Calculated properties

According to HSE06 on r²SCAN geometries, an In atom (bonded to 6 O; 3.64 Å from the defect) at an O vacancy (charge +2; the missing O was bonded to 2 Ga and 1 Zn; nearest metals Zn at 2.0 Å, Ga at 2.4 Å, Ga at 3.0 Å, Zn at 3.5 Å and In at 3.6 Å) in amorphous indium gallium zinc oxide with an atomic ratio of In:Ga:Zn = 1:4:1 (remark: such values missed their lab check, which had only other elements; a learned potential made the glass) has a ¹¹⁵In quadrupolar coupling constant C_Q of -131 MHz.

At the r²SCAN level, an In atom (bonded to 4 O; 3.85 Å from the defect) at interstitial H (charge +1; as a hydroxyl; nearest metals In at 2.6 Å, In at 2.8 Å, In at 2.9 Å, In at 2.9 Å and In at 3.1 Å) in amorphous InZnO_x (In/Zn = 5/1) (remark: such values missed their lab check, which had only other elements; a learned potential made the glass) shows a ¹¹⁵In quadrupolar coupling constant C_Q of 271 MHz and a quadrupole asymmetry parameter η of 0.58.

At the LAK on r²SCAN geometries level, an In atom (bonded to 5 O; 2.84 Å from the defect) at an O vacancy holding two H (charge +2; as one H on metal and a hydroxyl; the missing O was bonded to 2 In and 2 Zn; nearest metals In at 2.1 Å, In at 2.1 Å, Zn at 2.2 Å, Zn at 2.5 Å and Ga at 3.4 Å) in amorphous InGaZnO4 (cooled at 3 K/ps) (remark: such values missed their lab check, which had only other elements; a learned potential made the glass) shows a ¹¹⁵In quadrupolar coupling constant C_Q of 261 MHz.

According to r²SCAN, an In atom (neighbours O at 2.19, 2.21, 2.21, 2.22 and 2.23 Å; H at 1.78 Å; nearest metal In at 3.11 Å; 1.78 Å from the defect) at an O vacancy with one H 3.6 Å away (charge -1; as H on metal; the missing O was bonded to 3 In and 1 Ga; the metals nearest to the vacant site are Ga at 1.3 Å, In at 1.7 Å, In at 2.6 Å, In at 2.6 Å and In at 3.7 Å) in amorphous InGaO_x (In/Ga = 3/1) (remark: such values missed their lab check, which had only other elements; a learned potential made the glass; metals trap two of the electrons, and in HSE06 such forms are almost never as stable as charge +1) has a ¹¹⁵In quadrupolar coupling constant C_Q of -266 MHz and a quadrupole asymmetry parameter η of 0.34.

At the r²SCAN with semicore states level, an In atom (bonded to 6 O at 2.06 to 2.34 Å) (the lower in coupling of 2 such) in glassy In2O3 (defect-free, melt-quenched sample 6) (remark: such values missed their lab check, which had only other elements; a learned potential made the glass; the sign means little, as η is near 1) shows a ¹¹⁵In quadrupolar coupling constant C_Q of -135 MHz.

At the r²SCAN level, an In atom (bonded to 5 O; 3.17 Å from the defect) at interstitial H (charge -1; as a hydroxyl; nearest metals In at 2.6 Å, In at 2.8 Å, In at 2.8 Å, In at 2.8 Å and In at 3.2 Å) in amorphous In-Zn oxide (In:Zn = 2:1) (remark: such values missed their lab check, which had only other elements; a learned potential made the glass; it may ionize in a larger cell; metals trap two of the electrons, and in HSE06 such forms are almost never as stable as charge +1; includes a lasting rearrangement of the glass) shows a ¹¹⁵In quadrupolar coupling constant C_Q of 171 MHz and a quadrupole asymmetry parameter η of 0.86.

According to HSE06 on r²SCAN geometries, an In atom (bonded to 6 O; 3.54 Å from the defect) at an O vacancy holding one H (charge -1; as H on metal; the missing O was bonded to 1 In, 1 Ga and 1 Zn; nearest metals In at 1.9 Å, Ga at 2.0 Å, Zn at 2.4 Å, In at 2.5 Å and Ga at 3.0 Å) in amorphous indium gallium zinc oxide with an atomic ratio of In:Ga:Zn = 3:2:1 (remark: such values missed their lab check, which had only other elements; a learned potential made the glass; it may ionize in a larger cell; metals trap two of the electrons, and in HSE06 such forms are almost never as stable as charge +1; includes a lasting rearrangement of the glass) has a ¹¹⁵In quadrupolar coupling constant C_Q of -113 MHz.

According to r²SCAN, an In atom (bonded to 6 O; 3.66 Å from the defect) at interstitial H (charge -1; as H on metal; nearest metals Ga at 1.7 Å, In at 2.1 Å, Ga at 2.5 Å, Ga at 3.1 Å and Ga at 3.4 Å) in amorphous InGaO_x (In/Ga = 1/2) (remark: such values missed their lab check, which had only other elements; a learned potential made the glass; usually not the lowest form at this charge) has a ¹¹⁵In quadrupolar coupling constant C_Q of -167 MHz and a quadrupole asymmetry parameter η of 0.41.

According to HSE06 on r²SCAN geometries, an In atom (bonded to 5 O; 3.87 Å from the defect) at interstitial H (charge -1; as H on metal; nearest metals In at 1.9 Å, In at 2.0 Å, Zn at 2.7 Å, Ga at 2.9 Å and In at 3.4 Å) in amorphous indium gallium zinc oxide with an atomic ratio of In:Ga:Zn = 3:1:1 (remark: such values missed their lab check, which had only other elements; a learned potential made the glass; usually not the lowest form at this charge) has a ¹¹⁵In quadrupolar coupling constant C_Q of 262 MHz.

At the r²SCAN level, an In atom (bonded to 5 O; 2.61 Å from the defect) at an O vacancy with two H 3.6 and 3.9 Å away (charge +2; as one H on metal and a hydroxyl; the missing O was bonded to 1 In and 3 Zn; the metals nearest to the vacant site are Zn at 1.7 Å, Zn at 2.2 Å, Zn at 2.2 Å, In at 2.5 Å and Zn at 3.0 Å) in amorphous indium gallium zinc oxide with an atomic ratio of In:Ga:Zn = 2:1:3 (remark: such values missed their lab check, which had only other elements; a learned potential made the glass) shows a ¹¹⁵In quadrupolar coupling constant C_Q of -220 MHz and a quadrupole asymmetry parameter η of 0.56.

At the LAK on r²SCAN geometries level, an In atom (bonded to 6 O; to 5 O without the defect; 2.52 Å from the defect) at interstitial H (charge -1; as a hydroxyl; nearest metals Zn at 2.2 Å, In at 2.5 Å, Zn at 2.5 Å, Zn at 2.6 Å and Zn at 2.7 Å) in amorphous In-Zn oxide (In:Zn = 1:2) (remark: such values missed their lab check, which had only other elements; a learned potential made the glass; it may ionize in a larger cell; metals trap two of the electrons, and in HSE06 such forms are almost never as stable as charge +1; includes a lasting rearrangement of the glass) shows a ¹¹⁵In quadrupolar coupling constant C_Q of -150 MHz.

According to LAK on r²SCAN geometries, an In atom (bonded to 5 O; to 6 O without the defect; 3.74 Å from the defect) at interstitial H (charge -1; as H on metal; nearest metals Ga at 1.6 Å, Ga at 2.3 Å, Ga at 2.4 Å, Ga at 2.8 Å and Ga at 3.0 Å) in amorphous InGaO_x (In/Ga = 1/5) (remark: such values missed their lab check, which had only other elements; a learned potential made the glass; usually not the lowest form at this charge) has a ¹¹⁵In quadrupolar coupling constant C_Q of 341 MHz.

According to LAK on r²SCAN geometries, an In atom (bonded to 5 O at 2.07 to 2.23 Å) in amorphous In-Ga-Zn oxide (In:Ga:Zn = 5:1:6) (defect-free, quenched sample 6) (remark: such values missed their lab check, which had only other elements; a learned potential made the glass; the sign means little, as η is near 1) has a ¹¹⁵In quadrupolar coupling constant C_Q of 276 MHz.

At the HSE06 on r²SCAN geometries level, an In atom (bonded to 5 O; 3.64 Å from the defect) at an O vacancy (charge +2; the missing O was bonded to 3 In and 1 Ga; nearest metals In at 2.0 Å, In at 2.1 Å, Ga at 2.3 Å, In at 2.5 Å and Ga at 3.3 Å) in amorphous InGaO_x (In/Ga = 1/1) (remark: such values missed their lab check, which had only other elements; a learned potential made the glass) shows a ¹¹⁵In quadrupolar coupling constant C_Q of -184 MHz.

At the LAK on r²SCAN geometries level, an In atom (bonded to 5 O at 2.03 to 2.36 Å) in amorphous indium gallium zinc oxide with an atomic ratio of In:Ga:Zn = 4:1:1 (defect-free, melt-quenched sample 6) (remark: such values missed their lab check, which had only other elements; a learned potential made the glass) shows a ¹¹⁵In quadrupolar coupling constant C_Q of 276 MHz.

According to r²SCAN, an In atom (with a share of the trapped electrons; neighbours O at 2.18, 2.24 and 2.31 Å; nearest metal Ga at 3.09 Å; 2.82 Å from the defect) at interstitial H (charge -1; as a hydroxyl; nearest metals Ga at 2.3 Å, In at 2.4 Å, In at 2.5 Å, In at 2.7 Å and In at 2.8 Å) in amorphous InGaO_x (In/Ga = 2/1) (remark: such values missed their lab check, which had only other elements; a learned potential made the glass; it may ionize in a larger cell; metals trap two of the electrons, and in HSE06 such forms are almost never as stable as charge +1) has a ¹¹⁵In quadrupolar coupling constant C_Q of -312 MHz and a quadrupole asymmetry parameter η of 0.36.

At the HSE06 on r²SCAN geometries level, an In atom (bonded to 6 O; 3.84 Å from the defect) at an O vacancy holding one H (charge +1; as H on metal; the missing O was bonded to 3 In and 1 Zn; nearest metals In at 2.2 Å, In at 2.3 Å, Zn at 2.7 Å, In at 2.7 Å and Zn at 3.6 Å) in amorphous indium gallium zinc oxide with an atomic ratio of In:Ga:Zn = 10:1:1 (remark: such values missed their lab check, which had only other elements; a learned potential made the glass) shows a ¹¹⁵In quadrupolar coupling constant C_Q of -142 MHz.

According to r²SCAN, an In atom (bonded to 5 O and 1 H; to 6 O without the defect; 2.16 Å from the defect) at interstitial H (charge -1; as H on metal; nearest metals Ga at 1.7 Å, In at 2.2 Å, Ga at 2.8 Å, Zn at 2.9 Å and In at 3.0 Å) in amorphous indium gallium zinc oxide with an atomic ratio of In:Ga:Zn = 2:3:1 (remark: such values missed their lab check, which had only other elements; a learned potential made the glass; usually not the lowest form at this charge; includes a lasting rearrangement of the glass) has a ¹¹⁵In quadrupolar coupling constant C_Q of 106 MHz and a quadrupole asymmetry parameter η of 0.81.

According to LAK on r²SCAN geometries, an In atom (bonded to 5 O at 2.04 to 2.18 Å) in amorphous indium gallium zinc oxide with an atomic ratio of In:Ga:Zn = 1:3:2 (defect-free, melt-quenched sample 8) (remark: such values missed their lab check, which had only other elements; a learned potential made the glass) has a ¹¹⁵In quadrupolar coupling constant C_Q of -117 MHz.

At the LAK on r²SCAN geometries level, an In atom (bonded to 5 O; 2.90 Å from the defect) at an O vacancy (charge +2; the missing O was bonded to 2 In and 2 Zn; nearest metals Zn at 2.0 Å, In at 2.4 Å, Zn at 2.6 Å, In at 2.9 Å and Zn at 3.3 Å) in amorphous InZnO_x (In/Zn = 1/5) (remark: such values missed their lab check, which had only other elements; a learned potential made the glass) shows a ¹¹⁵In quadrupolar coupling constant C_Q of 206 MHz.

At the r²SCAN level, an In atom (bonded to 6 O; 3.75 Å from the defect) at an O vacancy holding one H (charge +1; as H on metal; the missing O was bonded to 2 In and 2 Zn; nearest metals Zn at 1.9 Å, In at 2.1 Å, Zn at 2.6 Å, In at 3.0 Å and In at 3.6 Å) in amorphous InZnO_x (In/Zn = 1/1) (remark: such values missed their lab check, which had only other elements; a learned potential made the glass) shows a ¹¹⁵In quadrupolar coupling constant C_Q of 151 MHz and a quadrupole asymmetry parameter η of 0.82.

According to r²SCAN, an In atom (bonded to 6 O; 3.46 Å from the defect) at interstitial H (charge +1; as a hydroxyl; nearest metals Ga at 2.4 Å, Ga at 2.5 Å, Zn at 2.6 Å, Zn at 2.7 Å and Ga at 2.9 Å) in amorphous indium gallium zinc oxide with an atomic ratio of In:Ga:Zn = 1:3:6 (remark: such values missed their lab check, which had only other elements; a learned potential made the glass) has a ¹¹⁵In quadrupolar coupling constant C_Q of 222 MHz and a quadrupole asymmetry parameter η of 0.82.

At the HSE06 on r²SCAN geometries level, an In atom (bonded to 6 O; 2.49 Å from the defect) at interstitial H (charge +1; as a hydroxyl; nearest metals In at 2.5 Å, Ga at 2.5 Å, In at 2.6 Å, In at 2.7 Å and Zn at 2.8 Å) in amorphous indium gallium zinc oxide with an atomic ratio of In:Ga:Zn = 3:1:2 (remark: such values missed their lab check, which had only other elements; a learned potential made the glass) shows a ¹¹⁵In quadrupolar coupling constant C_Q of -199 MHz.